{"compound": "CaSc₂Zr₃N₆", "space_group": "P1̄, no. 2", "system": "Bi substitutional on Zr (Bi_Zr) (site 2 of 2), 1/9 substitution", "method": "r²SCAN", "lattice constant a [Å]": 3.269, "lattice constant b [Å]": 6.575, "lattice constant c [Å]": 7.311, "mean distance from the doped site to its 6 nearest neighbours [Å]": 2.433, "change in volume per atom [%]": 2.123}
{"compound": "TiS3", "space_group": "P21/m", "system": "Ge substituting for S (site 2 of 3), 1 in 24", "method": "r²SCAN+D3(BJ)", "lattice constant a [Å]": 4.974, "lattice constant b [Å]": 3.383, "lattice constant c [Å]": 9.010, "mean distance from the doped site to its nearest neighbour [Å]": 2.235, "change in volume per atom [%]": 1.176}
{"compound": "V₃W", "space_group": "Immm, no. 71", "method": "r²SCAN", "lattice constant a [Å]": 3.043, "lattice constant b [Å]": 4.307, "lattice constant c [Å]": 8.525, "density [g/cm³]": 10.01, "mean distance to the nearest neighbour [Å]": 2.613, "mean distance from V to its 8 nearest neighbours [Å]": 2.630}
{"compound": "HfPt₃S₃Se₅", "space_group": "Cm, no. 8", "method": "r²SCAN+D3(BJ)", "lattice constant a [Å]": 23.45, "lattice constant b [Å]": 3.654, "lattice constant c [Å]": 6.206}